bare ruthenium(0001), reaction [C5H14NSi]* + HfCp2Me2 → Me* + [C5H14NSi]Hf(C5H5)2Me* (HfCp2Me2 = bis(cyclopentadienyl)dimethylhafnium) at a full inhibitor layer of (dimethylamino)trimethylsilane (bound by SiMe3(NMe2) → SiC5H14N* + ½ H2; 1.9 per nm²), less one molecule per cell,, cell footprint 1.57 nm², gas pressure set to 10 Pa
functional: transition-state theory on r²SCAN+rVV10
remark: not checked against measurements; from a constrained structure, not a true saddle; with estimated vibrations
lg(A/s⁻¹) for the forward reaction of the adsorbed reactant, T = 250 °C: 13.1
log10(k/s⁻¹) from the adsorbed state at 250 °C: -13.7

bare copper(111), reaction [C6H6N]* + Hf(MeCp)2Me2 → Me* + [C6H6N]Hf(MeCp)2Me (Hf(MeCp)2Me2 = dimethylbis(methylcyclopentadienyl)hafnium) at a full inhibitor layer of aniline (bound by aniline → C6H6N* + ½ H2; 5.4 per nm²), surface cell area 1.48 nm²
functional: r²SCAN+rVV10
remark: not checked against measurements; a surface atom is drawn up, over an unknown barrier
reaction energy to the adsorbed products, relative to the separated reactants: 1.16 eV

methylated amorphous SiO₂ as a model for SiOCH, with 2.8 Si–CH₃ nm⁻² and 1.4 OH nm⁻², (1,3-cyclohexadiene)(methylcyclopentadienyl)iridium adsorbed, surface cell area 1.45 nm²
functional: transition-state theory on optB88-vdW//r²SCAN+rVV10
remark: not checked against measurements; one patch of a glass that a learned potential made; the slab may have a lower form
Arrhenius activation energy of molecular desorption at 250 °C: 0.85 eV
log10 of the first-order rate constant for molecular desorption in s⁻¹ at 150 °C: 7.6
log10 of the first-order rate constant for molecular desorption in s⁻¹ at 250 °C: 9.5
log10 of the first-order rate constant for molecular desorption in s⁻¹ at 350 °C: 10.9
log10 of the first-order rate constant for molecular desorption in s⁻¹ at 450 °C: 11.8

TiN (100), bare, (ethylcyclopentadienyl)(pyrrolyl)ruthenium adsorbed on a full inhibitor layer of butanethiol (bound by BuSH → C4H9S* + ½ H2; 5.6 per nm²), cell footprint 1.78 nm², gas pressure set to 10 Pa
functional: transition-state theory on rev-vdW-DF2//r²SCAN+rVV10
remark: not checked against measurements; its electronic state is in doubt; the reference layer relaxed to a lower form; with estimated vibrations
log10 of the equilibrium fractional coverage by the intact molecule at 250 °C, ignoring reactions: -11.1

hydroxylated monoclinic ZrO2(-111), with 4.5 bridging OH per nm², carrying the product of O-H* + Mo(NtBu)2(NMe2)2 → O-Mo(NtBu)2(NMe2)* + HNMe2, H2 adsorbed, 1.33 nm² cell, gas at 10 Pa
functional: transition-state theory on ωB97M-V//r²SCAN+rVV10
remark: not checked against measurements
log10 of the equilibrium fractional coverage by the intact molecule at 250 °C, ignoring reactions: -7.6

NiAl (110), bare, reaction Ru(EtCp)2 → C14H17Ru* + H* (by C-H scission; Ru(EtCp)2 = bis(ethylcyclopentadienyl)ruthenium), surface cell area 0.92 nm²
functional: r²SCAN+rVV10
remark: this method missed its lab check on barriers; crowded by its periodic images
barrier height measured from the adsorbed state: 0.77 eV
apparent barrier (transition state vs. separated reactants): -0.16 eV

amorphous Si3N4 with 4.3 NH2 and 4.3 NH per nm², reaction N-H* + Rh(acac)3 → N-Rh(acac)2* + Hacac (Rh(acac)3 = tris(acetylacetonato)rhodium), 2.33 nm² cell, gas at 10 Pa
functional: transition-state theory on optB88-vdW//r²SCAN+rVV10
remark: r2SCAN+rVV10 missed its lab check on sticking probabilities; a lower path may exist; its edge-sharing tetrahedra may be unusually reactive; one patch of a glass that a learned potential made; the slab has a lower form
log10 of net reaction events per site per second at 150 °C, disregarding competing reactions: -7.7
log10 of net reaction events per site per second at 250 °C, disregarding competing reactions: -6.6
log10 of net reaction events per site per second at 350 °C, disregarding competing reactions: -6.0
log10 of net reaction events per site per second at 450 °C, disregarding competing reactions: -5.6

bare cubic TaN(100), distorted, Mo(C6H6)2 adsorbed, 1.54 nm² cell
functional: optB88-vdW//r²SCAN+rVV10
remark: not checked against measurements; a lower, reacted state exists; a structure isn't fully relaxed; its electronic state is in doubt; the ideal slab's distortion is peculiar to this cell
molecular adsorption energy (negative if bound): -0.95 eV

fully H-covered 4H-SiC(0001) with one adatom on each top Si site, reaction Si-H* + Hf(NEtMe)4 → Si-Hf(NEtMe)3* + HNEtMe (Hf(NEtMe)4 = tetrakis(ethylmethylamido)hafnium), surface cell area 1.56 nm²
functional: r²SCAN+rVV10
remark: on the hexagonally stacked one of this polytype's two terraces
d(Hf–Si) of the new bond in the product: 2.93 Å

amorphous HfO₂ with 6.7×10¹⁴ OH/cm², reaction C8H11O2Si* + H2O → C8H12O3Si + H* at a full inhibitor layer of trimethoxy(phenyl)silane (bound by SiPh(OMe)3 + H* → SiC8H11O2* + CH4O; 2.5 per nm²), cell footprint 1.19 nm², gas pressure set to 10 Pa
functional: transition-state theory on optB88-vdW//r²SCAN+rVV10
remark: r2SCAN+rVV10 missed its lab check on layers' densities and losses; a higher saddle may lie on the way; one patch of a glass that a learned potential made; the loss may only thin the layer; with estimated vibrations
log10 of net reaction events per site per second at 150 °C, disregarding competing reactions: -7.9
log10 of net reaction events per site per second at 250 °C, disregarding competing reactions: -5.7
log10 of net reaction events per site per second at 350 °C, disregarding competing reactions: -4.2
log10 of net reaction events per site per second at 450 °C, disregarding competing reactions: -3.1

bare cobalt(0001), MoO2Cl2 adsorbed on a full inhibitor layer of butylphosphonic acid (bound by BuPO3H2 → PC4H10O3* + ½ H2; 5.4 per nm²), cell footprint 1.47 nm², gas pressure set to 10 Pa
functional: transition-state theory on optB88-vdW//r²SCAN+rVV10
remark: not checked against measurements; with estimated vibrations
log10 of the equilibrium fractional coverage by the intact molecule at 400 °C, ignoring reactions: -9.6

bare tungsten(110), reaction SiH3(NiPr2) → SiH3* + NiPr2* (SiH3(NiPr2) = (diisopropylamino)silane) at a full inhibitor layer of butanethiol (bound by BuSH → C4H9S* + ½ H2; 6.1 per nm²), surface cell area 1.48 nm²
functional: r²SCAN+rVV10
remark: not checked against measurements; from a constrained structure, not a true saddle; the inhibitors move aside, over an unknown barrier
apparent barrier (transition state vs. separated reactants): 6.45 eV
barrier height measured from the adsorbed state: 6.82 eV
inhibitor-induced shift in transition-state energy (inhibited minus uninhibited surface, each at its best site): 9.59 eV

amorphous Al2O3 with 7.2 OH per nm², reaction O-H* + SiMe2(C2H4CF3)(NMe2) → O-SiMe2(C2H4CF3)* + HNMe2 (SiMe2(C2H4CF3)(NMe2) = (dimethylamino)dimethyl(3,3,3-trifluoropropyl)silane), 1.11 nm² cell
functional: HSE06-D3(BJ)//r²SCAN+rVV10
remark: not checked against measurements; one patch of a glass that a learned potential made; the slab has a lower form
reaction energy to the adsorbed products, relative to the separated reactants: -2.07 eV
desorption energy E_des of the gas-phase product: 0.84 eV

disordered RuO₂ on Ru(0001) with an OH density of 3.8 nm⁻² (ruthenium native-oxide model), reaction RuCpEt(CO)2 → RuC7H5O2* + C2H5* (RuCpEt(CO)2 = dicarbonyl(cyclopentadienyl)(ethyl)ruthenium), surface cell area 1.57 nm²
functional: optB88-vdW//r²SCAN+rVV10
remark: not checked against measurements; its electronic state is in doubt; one patch of a glass that a learned potential made
E(adsorbed products) − E(separated reactants), with the surface annealed: -1.87 eV

0.50 ML O/Mo(110) in the (2×1) phase (3-fold hollow sites), reaction Hf(NMe2)4 → C8H23HfN4* + H* (by C-H scission, on the surface's metal atoms; Hf(NMe2)4 = tetrakis(dimethylamido)hafnium) at a full inhibitor layer of butanethiol (bound by BuSH → C4H9S* + ½ H2; 5.0 per nm²), less one molecule per cell,, cell footprint 1.82 nm², gas pressure set to 10 Pa
functional: transition-state theory on optB88-vdW//r²SCAN+rVV10
remark: not checked against measurements; a product has no bond to the surface, and might desorb; an unconfirmed saddle; assumes that the H is carried off; the inhibitors move aside, over an unknown barrier; the reference layer relaxed to a lower form; with estimated vibrations
log10 of net reaction events per site per second at 150 °C, disregarding competing reactions: -16.1
log10 of net reaction events per site per second at 250 °C, disregarding competing reactions: -14.5
log10 of net reaction events per site per second at 350 °C, disregarding competing reactions: -13.3

wurtzite CoO(0001) with 5.7 bridging OH per nm² (a model of cobalt's native oxide), carrying the product of MoOF4 → MoOF3* + F*, reaction MoOF3* + H2 → MoHF3(OH)*, cell footprint 1.40 nm², gas pressure set to 10 Pa
functional: transition-state theory on HSE06-D3(BJ)//r²SCAN+rVV10
remark: not checked against measurements; its electronic state is in doubt; the precursor's own reaction is doubtful; the product can fall back, so it assumes a further step that takes 1 s; with estimated vibrations
log10 of net reaction events per site per second at 150 °C, disregarding competing reactions: -24.1
log10 of net reaction events per site per second at 250 °C, disregarding competing reactions: -21.6
log10 of net reaction events per site per second at 350 °C, disregarding competing reactions: -19.8
log10 of net reaction events per site per second at 450 °C, disregarding competing reactions: -18.6

a-WO₃ with 4.1 OH/nm² (W native oxide model), MoO2Cl2 adsorbed on a full inhibitor layer of 3-hexyne (bound by hexyne + H* → C6H11*; 2.7 per nm²), cell footprint 1.46 nm², gas pressure set to 10 Pa
functional: transition-state theory on HSE06-D3(BJ)//r²SCAN+rVV10
remark: not checked against measurements; one patch of a glass that a learned potential made; with estimated vibrations
log10 of the equilibrium fractional coverage by the intact molecule at 400 °C, ignoring reactions: -8.5

amorphous MoO3 with 4.1 OH per nm² (a model of molybdenum's native oxide), carrying the product of MoOCl4 → MoOCl3* + Cl*, H2 adsorbed, surface cell area 1.46 nm²
functional: transition-state theory on rev-vdW-DF2//r²SCAN+rVV10
remark: not checked against measurements; one patch of a glass that a learned potential made; the precursor's own reaction is doubtful
log10 of the first-order rate constant for molecular desorption in s⁻¹ at 150 °C: 12.0
log10 of the first-order rate constant for molecular desorption in s⁻¹ at 250 °C: 11.9
log10 of the first-order rate constant for molecular desorption in s⁻¹ at 350 °C: 11.8
log10 of the first-order rate constant for molecular desorption in s⁻¹ at 450 °C: 11.7

Si₀.₅Ge₀.₅(100):OH,H with OH on Si and H on Ge in each dimer, alternating sides along the row, reaction HfCl4 → HfCl3* + Cl* (opening one of the surface's Si-Si bonds), surface cell area 1.22 nm²
functional: HSE06-D3(BJ)//r²SCAN+rVV10
remark: r2SCAN+rVV10 missed its lab check on barriers; a lower path may exist; one random arrangement of the alloy
barrier height measured from the adsorbed state: 2.80 eV
apparent barrier (transition state vs. separated reactants): 1.44 eV

amorphous Ta₂O₅ with 4.7 OH per nm² after the reaction O-H* + Mo(PhEt)2 → O-Mo(PhEt)(PhEt·H)*, reaction Mo(PhEt)(PhEt·H)* + H2 → MoH(PhEt)* + PhEt·H2, cell footprint 1.27 nm², gas pressure set to 10 Pa
functional: transition-state theory on rev-vdW-DF2//r²SCAN+rVV10
remark: not checked against measurements; a lower path may exist; a structure isn't fully relaxed; includes a rearrangement of the surface; one patch of a glass that a learned potential made; the precursor's own reaction is doubtful; the reference surface isn't in its lowest form; the saddle may be that of another motion; the slab has a lower form; the surface rearranged as it relaxed
Arrhenius activation energy Ea with the adsorbed state as initial state, T = 250 °C: 1.03 eV
log10(k/s⁻¹) from the adsorbed state at 250 °C: 3.4

clean NiSi(010) facet (space group No. 62 in the Pnma setting, shortest lattice vector b), reaction [C4H9S]* + Ru(EtCp)2 → EtCp* + [C4H9S]Ru(EtCp) (Ru(EtCp)2 = bis(ethylcyclopentadienyl)ruthenium) at a full inhibitor layer of butanethiol (bound by BuSH → C4H9S* + H*; 4.4 per nm²), cell footprint 1.13 nm², gas pressure set to 10 Pa
functional: transition-state theory on optB88-vdW//r²SCAN+rVV10
remark: not checked against measurements; from a constrained structure, not a true saddle; the final products' energy is unknown; the slab has a lower form; with estimated vibrations
log10 of net reaction events per site per second at 150 °C, disregarding competing reactions: -52.5
log10 of net reaction events per site per second at 250 °C, disregarding competing reactions: -42.8
log10 of net reaction events per site per second at 350 °C, disregarding competing reactions: -36.1

hydroxylated (0001) face of hexagonal La₂O₃ at an areal OH density of 10.0 nm⁻², reaction O-H* + Ru(EtCp)2 → O-Ru(EtCp)* + EtCpH (Ru(EtCp)2 = bis(ethylcyclopentadienyl)ruthenium), surface cell area 1.20 nm²
functional: ωB97M-V//r²SCAN+rVV10
remark: r2SCAN+rVV10 missed its lab check on barriers; the slab has a lower form; the surface has many forms, and lower ones may exist
barrier height measured from the adsorbed state: 2.84 eV
apparent barrier (transition state vs. separated reactants): 1.81 eV

Si(100)-(2×1) surface with one NH₂ and one H per dimer and all NH₂ groups aligned on one side of the row, reaction Ru(tmm)(CO)3 → Ru(tmm)(CO)2* + CO (Ru(tmm)(CO)3 = tricarbonyl(trimethylenemethane)ruthenium) at a full inhibitor layer of butanethiol (bound by BuSH + NH2* → C4H9S* + NH3; 3.4 per nm²), surface cell area 1.18 nm²
functional: HSE06-D3(BJ)//r²SCAN+rVV10
remark: not checked against measurements
reaction energy to the adsorbed products, relative to the separated reactants: 1.68 eV
reaction energy between isolated reactants and isolated products: 1.18 eV

bare C54-TiSi2(001) versus amorphous SiO2 with 4.1 OH per nm², initial uptake of (2,4-dimethylpentadienyl)(ethylcyclopentadienyl)ruthenium with no inhibitor, precursor at 10 Pa
functional: transition-state theory on r²SCAN+rVV10 (no better than guessing on published processes)
remark: this method missed its lab check on sticking probabilities; first steps on ideal surfaces, not a film's selectivity; one patch of a glass that a learned potential made; the limits are for a further step that takes 1 s or no time; the slab has a lower form; this approach missed its lab check on selectivity; uptake on SiO2 is rough; uptake on TiSi2(001) may be too high
lower limit of lg(r_TiSi₂(001)/r_SiO₂) at 150 °C: 0.0
upper bound of the log10 uptake-rate ratio of TiSi₂(001) to SiO₂ at 150 °C: 7.8